Computed values

Σ53 (950)[001] symmetric tilt grain boundary in fcc Cu by RPBE (remark: the same calculation in r2SCAN missed its lab check) → σGB (grain boundary energy) 0.806 J/m2
[-111] symmetric tilt GB Σ21(541) of FCC iridium by DFT (PBEsol) (remark: the same calculation in r2SCAN missed its lab check) → σGB (grain boundary energy) 2.030 J/m2